| Compound | Space group | Case | Method | Result |
|---|---|---|---|---|
| orthorhombic FePdNi | Ama2, no. 40 | - | PBEsol+DMFT | largest lasting moment of a d shell in the paramagnet 2.666 μB; largest instantaneous moment of a d shell 2.843 μB |
| infinite-layer SrCuO2 | P4/mmm, no. 123 | under biaxial strain of -1.2% in the (100) plane | PBEsol+DMFT | largest lasting moment of a d shell in the paramagnet 0.153 μB; largest instantaneous moment of a d shell 0.749 μB; mass enhancement of the quasiparticles 1.566 |
| rhombohedral HfV3O6 | R-3, no. 148 | (0001)-plane biaxial strain: -2.4%, cell clamped out of plane | PBEsol+DMFT | largest lasting moment of a d shell in the paramagnet 0.000 μB; largest instantaneous moment of a d shell 1.614 μB |
| hexagonal Fe4SnC2Se | P-6m2, no. 187 | with the lattice vectors of V4SnC2Se | PBEsol+DMFT | largest lasting moment of a d shell in the paramagnet 1.474 μB; largest instantaneous moment of a d shell 2.223 μB; mass enhancement of the quasiparticles 2.550 |
| LaNiSn2 | Cmcm | +0.8% biaxial strain in the (001) plane | PBEsol+DMFT | largest lasting moment of a d shell in the paramagnet 0.062 μB; largest instantaneous moment of a d shell 0.955 μB; mass enhancement of the quasiparticles 1.132 |
| tetragonal MgSc2Fe | P4/mmm, no. 123 | - | PBEsol+DMFT | largest lasting moment of a d shell in the paramagnet 0.202 μB; largest instantaneous moment of a d shell 1.662 μB; mass enhancement of the quasiparticles 1.157 |
| Ba2WTiO6 | Fm-3m | - | PBEsol+DMFT | largest lasting moment of a d shell in the paramagnet 0.115 μB; largest instantaneous moment of a d shell 1.308 μB; mass enhancement of the quasiparticles 1.097 |
| WTiTe4 | Cmm2 | - | PBEsol+DMFT | largest lasting moment of a d shell in the paramagnet 0.125 μB; largest instantaneous moment of a d shell 1.575 μB; mass enhancement of the quasiparticles 1.049 |
| Zr2FeIr | P4/mmm | - | PBEsol+DMFT | largest lasting moment of a d shell in the paramagnet 0.893 μB; largest instantaneous moment of a d shell 1.884 μB; mass enhancement of the quasiparticles 2.079 |
| tetragonal Ti2Ag | I4/mmm, no. 139 | +0.75% [100] uniaxial strain | PBEsol+DMFT | largest lasting moment of a d shell in the paramagnet 0.103 μB; largest instantaneous moment of a d shell 1.679 μB; mass enhancement of the quasiparticles 1.173 |
| monoclinic Ca2NiI | P21/m, no. 11 | - | PBEsol+DMFT | largest lasting moment of a d shell in the paramagnet 0.000 μB; largest instantaneous moment of a d shell 0.470 μB; mass enhancement of the quasiparticles 1.001 |
| monoclinic HfVSe3Te | Pm, no. 6 | - | PBEsol+DMFT | largest lasting moment of a d shell in the paramagnet 1.448 μB; largest instantaneous moment of a d shell 2.166 μB; mass enhancement of the quasiparticles 2.356 |